| Crystal | Space group | System | Method | Ground-state q_Bader(Te) [e] |
|---|---|---|---|---|
| zinc-blende CdTe | F-43m | Pb on Cd's site, charge +2, atom: Te with 1 Pb at 2.92 Å and 3 Cd at 2.93 Å, 2.9 Å from the defect | r2SCAN meta-GGA | -0.48 |